We ran TASK on r²SCAN+rVV10 geometries on a shorted capacitor of tetragonal (P4mm) PbTiO3 (001) between MoO2-ended SrMoO3(001) electrodes (17 cation planes thick, ending in PbO, cubic perovskite SrMoO3 strained to fit the film, abrupt single-domain model) (remark: not checked against measurements; sensitive to the k-mesh; carriers spilled into the film in r2SCAN+rVV10, so barriers and fields reflect a pinned band edge, not the interface) and found that its electric field across the film thickness (negative when opposing the polarisation) is -3.1 MV/cm.

When the TiN/Al₀.₆₇Sc₀.₃₃N/TiN stack in short circuit ((0001)-oriented wurtzite film, Ti-terminated (111) electrodes) (8 cation planes thick, ordered alloy with zigzag chains of the rarer cation, rock-salt TiN strained to fit the film, single domain, with 1/3 N added for each outermost cation at its top interface, polarized toward the top interface) is calculated with TASK on r²SCAN+rVV10 geometries (remark: not checked against measurements; the electrode is strained by up to 5.6%), the electric field across the film thickness (negative when opposing the polarisation) is 6.2 MV/cm.

We ran TASK on r²SCAN+rVV10 geometries on an MFM capacitor at 0 V (ferroelectric: tetragonal P4mm PbTiO₃ (001), both electrodes: Pt (001)) (thickness 17 cation planes, terminated by PbO, in-plane biaxial strain -2%, face-centered cubic platinum strained to match the ferroelectric, abrupt junctions, single-domain state) (remark: not checked against measurements) and found that its electric field across the film thickness (negative when opposing the polarisation) is -2.4 MV/cm.

When a shorted capacitor of monoclinic (P21/c) HfO2 (001) between W(110) electrodes (8 cation planes thick, clamped to the polar phase's lattice, twofold axis a along the polar phase's long axis, bcc W strained to fit the film, abrupt single-domain model) is calculated with PBEsol on r²SCAN+rVV10 geometries (remark: not checked against measurements), the strength of the electric field in the film perpendicular to its plane is 0.1 MV/cm.